With r2SCAN, we obtain for Mo₄W₂Nb₃(011̄2) in P3̄m1 a surface formation energy of 3.1 J m⁻².

Calculations on InYRaO₄(100) in Pca2₁ with r2SCAN yield a surface formation energy of 0.7 J m⁻².

With r2SCAN, we obtain for In₃CuSe₅(100) in P1 a surface formation energy of 0.5 J m⁻².

With r2SCAN, we obtain for NiCaBN(001) in P4/nmm (ISPIN = 1) a surface formation energy of 0.8 J m⁻².

With r2SCAN, we obtain for MnNbGe(112̄1) in P6̄2m a surface formation energy of 1.8 J m⁻².

Calculations on the (010) surface of CaOs2Al10 in Cmcm with r2SCAN yield a surface formation energy of 1.5 J m⁻².

Calculations on Bi₂Sr₄O(103) in I4mm with r2SCAN+rVV10 (remark: may be polar) yield a surface formation energy of 0.8 J m⁻².

Calculations on Al₂CoMn₂B₂(150) in Cmmm with r2SCAN yield a surface formation energy of 2.4 J m⁻².